Calculated properties

tetragonal CrF₆FeTl₂ (I4/mmm), Liᵢ× defect, 30 atoms/cell by PBEsol -> maximum host-atom displacement Δr_max 0.513 Å
Mg4NiPtS8 (C2/m) by MACE-MPA-0 (machine-learned potential) -> volume 20 Å³/atom
Y3PdAg2 (P4/mmm), Au substituting for Pd, 1 in 4 by MACE-MPA-0 (machine-learned potential) -> energy of substitution 0.0 eV
SrMg2Sn2 (P4/nmm) by SG4 -> D(E) averaged from about 0.4 eV below to about 0.4 eV above E_F 0.239 states/eV per atom
rhombohedral CsI₆Rb₂Y (R3), Te(I) defect (site 1 of 2), 1/18 substitution by PBEsol -> total spin magnetic moment of the cell 1 μ_B, maximum local spin moment 0.485 μ_B
tetragonal NNb₂Zr (P4/nmm) by MS0 (remark: doubtful: it includes the strain energy of another functional's geometry) -> E_f -0.9 eV atom⁻¹
Ti6Al2O (P-3m1) by LDA -> computed bandgap energy 0.0 eV
tetragonal GeO₈Zr₃ (I-42m), C(O) defect (4-fold site), 1/16 substitution by TASK -> total spin magnetic moment of the cell 2.001 μ_B, maximum local spin moment 0.836 μ_B
hexagonal Bi₂O₆Sr (P6₃/mcm) by HISS -> computed bandgap energy 3.2 eV; vs experimental value: Bi2O6Sr (PbSb2O6 type, P-31m): band gap 1.93 eV
trigonal O₆PtSrW (P312), (11-20) face, 7.9 Å thick layer by HSE06 (remark: doubtful: a missing or small moment may come from starting with too little spin, or none) -> electron affinity (EA) 5.2 eV
Ba2HoNbO6 (Fm-3m) by PBEsol+SOC -> magnetic moment 0.4 μB per atom
orthorhombic BiGaO₄ (Cmmm) by MACE-MPA-0 (machine-learned potential) -> E_f -1.3 eV atom⁻¹
Ta4Nb4Cr12CoNi3 (C2/m) by r2SCAN (remark: doubtful: the cells may be in different spin or electronic states, so their differences needn't come from the stated change) -> D(E) averaged from about 0.4 eV below to about 0.4 eV above E_F 1.181 states/eV per atom, enthalpy of mixing ΔH_mix from the P2/m end members TaNbCr₃Co and TaNbCr₃Ni 11.19 meV atom⁻¹
L12 NbRu₃, vanadium-on-niobium substitution, 1/8 substitution by HSE06 -> energy of substitution 0.4 eV
monoclinic AgCo₂Sb₄ (C2/m) by PBEsol -> volume 20 Å³/atom
monoclinic GeSi₇Ti₆Zr₂ (Cm), V(Zr)× defect, 32-atom supercell, referenced to the pure elements by PET-OMat-S (machine-learned potential) -> E_f 3.3 eV